First-principles data

RPBE ΔSCF on r2SCAN+rVV10 geometries gives a surface Mo atom (bonded to O and 10 Mo, and to C of the adsorbate; 1.0 Å below the adsorbate-free surface's top heavy atom; one of 2 alike) beside reacted W(CO)6 (split into C5O5W (on Mo and O) and CO (on Mo)) on O-covered Mo(110) (0.50 ML, threefold sites, 2×1) (surface coverage 0.89 nm⁻²) (remark: its lab check passed, but had no case like this; other products may be lower) a core-level Mo 3d5/2 binding energy (from the Fermi level, calibrated to one measured line) of 228.02 eV and a core-level Mo 3d5/2 binding-energy shift (relative to the substrate's own line) of 0.12 eV.